DFT results

Formula & Case & Theory & Remark & Result \\
\hline
amorphous In-Zn mixed oxide with a molar In-to-Zn ratio of 1:2 & O atom (neighbours Zn at 1.98 Å (which has 4 O), Zn at 2.00 Å (5 O), In at 2.21 Å (6 O), In at 2.36 Å (6 O)), defect-free, quenched sample 7 & r²SCAN ΔSCF & not checked against measurements; a learned potential made the glass & O 1s core-level shift (CLS) from the mean O binding energy in the pristine film -0.05 eV \\
zircon-type ZrSiO4 & N-P pair (N(O)–P(Si)), charge 0, atom: O with 1 P at 1.57 Å and 2 Zr at 2.21 to 2.31 Å, 1.6 Å from the defect & HSE06 ΔSCF on r²SCAN geometries & such values missed their lab check & O 1s core-level shift relative to the perfect crystal 0.64 eV \\